Calculated properties

crystal & system & method & remark & elastic constant C44 [GPa] & elastic constant C55 [GPa] & elastic constant C66 [GPa] \\
\hline
polar orthorhombic ZrO2 (S.G. 29, Pca21), 3.12% O site vacancies, uncompensated & single-domain (001)-oriented film, -2% biaxial strain, Zr32O62 supercell, axis 1 along the long axis, axis 3 along the polarization referenced to fluorite & DFT-LDA & not checked against measurements & 88 & 102 & 147 \\
polar o-Hf0.5Zr0.5O2 with 6.25% of the cations replaced by Sr and 3.12% of the O sites left vacant as compensation & fully relaxed, one Hf15Zr15Sr2O62 special quasirandom structure (SQS), single-domain, x_1 along the long axis and x_3 along P, with P referenced to fluorite & DFT-LDA & not checked against measurements & 85 & 80 & 108 \\
polar o-ZrO2 with 6.25% of the cations replaced by Er and 1.56% of the O sites left vacant as compensation & (001)-oriented film, ε = +2% (biaxial), one Zr30Er2O63 special quasirandom structure, monodomain, x1 along the long cell axis, x3 along P referenced to fluorite & r2SCAN+rVV10 & not checked against measurements & 77 & 60 & 90 \\
polar o-HfO2 with 6.25% of the cations replaced by Gd and 1.56% of the O sites left vacant as compensation & (111)-oriented film, ε = +2% (biaxial), one Hf30Gd2O63 special quasirandom structure, monodomain, x1 along the long cell axis, x3 along P referenced to fluorite & GGA-PBEsol & not checked against measurements & 77 & 55 & 97 \\
polar orthorhombic HfO2 containing Si on 12.5% of the cation sites in a planar arrangement, adjacent cation planes normal to the a axis being filled in turn & σ = 0, Hf28Si4O64 simulation cell, monodomain, direction 1 = longest axis, direction 3 = +P defined from the fluorite structure & DFT-LDA & not checked against measurements & 93 & 82 & 126 \\
polar orthorhombic (Pca21) ZrO2 with N on 3.12% of the anion sites and compensating vacancies on 1.56% of the O sites & (001) film at +2% biaxial strain, Zr32O61N2 cell, single domain, axis 1 the long one and 3 along the polarization as counted from fluorite & r²SCAN & not checked against measurements & 76 & 59 & 88 \\
polar orthorhombic (Pca21) HfO2 with La on 12.5% of the cation sites and compensating vacancies on 3.12% of the O sites & stress-free, one quasi-random Hf28La4O62 cell, single domain, axis 1 the long one and 3 along the polarization as counted from fluorite & HSE & not checked against measurements; the polar phase is strongly distorted & 69 & 46 & 84 \\
HfO2 in the polar orthorhombic Pca2_1 structure with La replacing 6.25% and Y replacing 6.25% of the cations, charge-balanced by vacancies on 3.12% of the O sites & fully relaxed, one Hf28La2Y2O62 special quasirandom structure (SQS), single-domain, x_1 along the long axis and x_3 along P, with P referenced to fluorite & r²SCAN & not checked against measurements & 67 & 65 & 89 \\
polar o-ZrO2 with 3.12% of the cations replaced by Mg and 1.56% of the O sites left vacant as compensation & (111)-oriented film, ε = +3% (biaxial), one Zr31MgO63 special quasirandom structure, monodomain, x1 along the long cell axis, x3 along P referenced to fluorite & GGA-PBEsol & not checked against measurements; the polar phase is strongly distorted & 57 & 31 & 36 \\
polar o-HfO2 with 3.12% of the cations replaced by Sr and 1.56% of the O sites left vacant as compensation & fully relaxed, one Hf31SrO63 special quasirandom structure (SQS), single-domain, x_1 along the long axis and x_3 along P, with P referenced to fluorite & r2SCAN+rVV10 & not checked against measurements & 95 & 91 & 127 \\
polar orthorhombic (Pca21) Hf0.5Zr0.5O2 with La on 6.25% of the cation sites and compensating vacancies on 1.56% of the O sites & (001) film at -2% biaxial strain, one quasi-random Hf15Zr15La2O63 cell, single domain, axis 1 the long one and 3 along the polarization as counted from fluorite & GGA-PBEsol & not checked against measurements & 83 & 84 & 123 \\
polar orthorhombic Hf0.5Zr0.5O2 (S.G. 29, Pca21), 1.56% O site vacancies, uncompensated & (111)-oriented film, ε = -2% (biaxial), one Hf16Zr16O63 special quasirandom structure, monodomain, x1 along the long cell axis, x3 along P referenced to fluorite & r²SCAN & not checked against measurements & 93 & 97 & 137 \\